IrRhNiCr [Pmm2] by r²SCAN+SOC -> orbital moments (spins along b, Rh) 0.048 μB, orbital moments (spins along b, Ir) 0.109 μB, orbital moments (spins along c, Ni) 0.046 μB
CaLaO(BO3) [Pnma], at 300 K by DFT-r2SCAN -> median lifetime (heat carriers along the worst direction) 3.9 ps
IrLa7I12 [R-3], iridium-193 Mössbauer spectra by r²SCAN+rVV10 -> quadrupole splitting (Ir) 7.23 mm/s, field gradient Vzz (Ir) 46.4 ×10²¹ V/m², field gradient's asymmetry (Ir) 0.25
IrY4Ge3 [Pmm2], iridium-193 Mössbauer spectra by DFT-r2SCAN -> quadrupole splitting (Ir) 3.54 mm/s, field gradient Vzz (Ir) 20.8 ×10²¹ V/m², field gradient's asymmetry (Ir) 0.80
AuPt9Ti2 [P4/mmm], gold-197 Mössbauer spectra by DFT-r2SCAN -> quadrupole splitting (Au) 0.65 mm/s, field gradient Vzz (Au) 6.10 ×10²¹ V/m², field gradient's asymmetry (Au) 0.00
Zn2Ir2Cr [I4/mmm], iridium-193 Mössbauer spectra by DFT-r2SCAN -> quadrupole splitting (Ir) -0.25 mm/s, field gradient Vzz (Ir) -1.60 ×10²¹ V/m², field gradient's asymmetry (Ir) 0.10
PtNiCoFe [Pmmm] by DFT-r2SCAN -> field gradient's asymmetry (Fe) 0.33
cubic GeTe(110)/orthorhombic LaInO3(001) by r²SCAN+rVV10 -> interface dipole 0.89 eV
C16H18Au2Cl2S2 [P2_1/c], gold-197 Mössbauer spectra by r²SCAN+rVV10 -> quadrupole splitting (Au) -5.32 mm/s, field gradient Vzz (Au) -50.1 ×10²¹ V/m², field gradient's asymmetry (Au) 0.13
Ag2Ni15La2 [R-3m] by r²SCAN+SOC -> orbital moments (spins along c, La) -0.011 μB, orbital moments (spins along a, La) -0.008 μB
Zn6IrRu [Pmm2] by DFT-r2SCAN -> field gradient's asymmetry (Ru) 0.60, field gradient Vzz (Ir) -5.95 ×10²¹ V/m², field gradient's asymmetry (Ir) 0.19
Li (lithium metal) [Im-3m] by AM05 -> bulk modulus 13 GPa; vs lab value: bulk modulus = 11.6 GPa (bcc, 298 K)
Ir2FeGe4 [C2/m] by r²SCAN+SOC -> orbital moments (spins along b, Ir) 0.019 μB, orbital moments (spins along [0.07 0 1], Fe) 0.090 μB, orbital moments (spins along [0.07 0 1], Ir) 0.021 μB
VFe14Ge [Cmmm] by r²SCAN+SOC -> magnetic anisotropy constant 0.26 MJ/m³, magnetic anisotropy energy 0.021 meV per magnetic atom, magnetic anisotropy field 0.31 T, magnetic hardness parameter 0.28, bound on the energy product 439 kJ/m³
HfOS (hafnium oxysulfide) [P2_13], antisite sulfur on the oxygen sublattice, in the growth that favours it most by r²SCAN with HSE06 band edges (remark: further charges may be stable) -> formation energy with Fermi level at valence band top (charge +3) 0.43 eV, formation energy with Fermi level at valence band top (charge +1) 0.89 eV
PdMgCe [P-62m] by DFT-r2SCAN -> unscreened plasma energy of free electrons 2.83 eV, least unscreened plasma energy over polarisations 2.60 eV, lowest plasmon 10.66 eV, plasmonic quality −ε1/ε2 at 633 nm 0.55, sunlight absorbed by an opaque piece 40 %, daylight through a 10 nm film 34 %